Computed values

crystal & symmetry & system & theory & remark & DOS near E$_{F}$ (about ±0.2 eV) [states/eV per atom] \\
\hline
Hf$_{6}$AgSb$_{2}$ & P$\bar{6}$2m & (10$\bar{1}$0) surface plane, 20.0 Å thin film & HSE06 & - & 0.570 \\
YIr2GaSi & P4/nmm & (100) surface, 4.1 Å film & HSE06 & doubtful & 0.256 \\